First-principles data

shorted metal-ferroelectric-metal structure of Pca2_1 Hf₀.₅Zr₀.₅O₂(001) with W(110) as top and bottom electrodes, 8 cation layers, chemically ordered alloy, body-centered cubic W strained into lattice match with the film, sharp-interface monodomain model, P relative to Fm-3m fluorite, top-interface N excess of 1/2 per terminating cation, polarized from top to bottom
functional: RPBE on r2SCAN+rVV10 geometries
remark: not checked against measurements
electric field across the film thickness (negative when opposing the polarisation): 1.7 MV/cm

a shorted capacitor of polar (Pca21) Hf0.5Zr0.5O2 (001) between Ti-ended TiN(111) electrodes, 8 cation planes thick, ordered alloy, rock-salt TiN strained to fit the film, abrupt single-domain model, polarization counted from cubic fluorite, with Ti in place of all the outermost cations at its top interface, polarized toward the top interface
functional: PBEsol on r2SCAN+rVV10 geometries
remark: not checked against measurements; sensitive to spin; the film became distorted at an interface
electric field across the film thickness (negative when opposing the polarisation): -0.9 MV/cm